* Ti3Ni4Bi2Sb2 in I-42m: r2SCAN meta-GGA highest longitudinal piezoelectric constant e 0.54 C m⁻², maximum longitudinal piezoelectric strain coefficient 4.3 pC/N, maximum shear piezoelectric coefficient d 7.6 pC/N, abs(d_h) 0.0 pC/N, max. longitudinal piezo voltage constant g 17.9 mV m/N, maximum piezoelectric coupling k² for the thickness mode 0.6 %
* V2O5 in Fdd2: r2SCAN meta-GGA electronic part of the relative permittivity (ε_el) 3.12, vibrational part of the static dielectric constant 2.62, n 1.77, linear birefringence 0.298, below-bandgap Fresnel reflectance 0.077, electronic polarizability α_e 13.8 Å³ per formula unit [experiment: V2O5 (Pmmn): electronic permittivity 4, refractive index 2.42]
* PdF3 in P321: r2SCAN meta-GGA average Pd vibrational frequency ω_av 215 cm⁻¹, average F vibrational frequency ω_av 268 cm⁻¹
* BaP3 in C2/m: HSE06 + SOC thermoelectric power of the undoped crystal at 600 K with density-of-states scattering -906 μV K⁻¹, thermoelectric power of the undoped crystal at 900 K with density-of-states scattering -652 μV K⁻¹